a vacuum-separated HfO2 (111) slab containing 5 cation planes and constructed from the non-centrosymmetric orthorhombic structure (space group Pca2_1) (top and bottom surfaces each with 1 adsorbed H2O per 45 Å² cell, polar direction c) was studied in one-shot HSE06 on r²SCAN+rVV10 orbitals and geometries (remark: not checked against measurements; sensitive to the arrangement of H; the k-mesh can miss a band edge), where its ionisation energy (polarization's positive face) equals 5.98 eV, its ionisation energy (polarization's negative face) equals 8.04 eV, its electron affinity (polarization's positive face) equals 1.38 eV, its electron affinity (polarization's negative face) equals 3.43 eV and its calculated band gap (counting any surface states) equals 4.60 eV. a free-standing (110) film of 8 cation layers cut from polar orthorhombic (Pca21) Hf0.5Zr0.5O2 (polar axis c, Hf and Zr in alternate planes, with 1 HF taken up on each face per 37 Å² cell) was studied in one-shot HSE06 on r²SCAN+rVV10 orbitals and geometries (remark: this method missed its lab check; sensitive to the arrangement of H; the k-mesh can miss a band edge), where its ionisation energy (from the bulk band edge, mean of both faces) equals 8.35 eV. Within one-shot HSE06 on r²SCAN+rVV10 orbitals and geometries, an m-ZrO2 (-111) slab in vacuum (P21/c, 5 cation layers) (each surface carrying 5 added H2O per 44 Å²) (remark: not checked against measurements; some molecules are loosely bound and turn easily; sensitive to the arrangement of H; the k-mesh can miss a band edge) is found to have an ionisation energy (mean of both faces) of 6.49 eV, an electron affinity (mean of both faces) of 1.09 eV and a calculated band gap (counting any surface states) of 5.40 eV.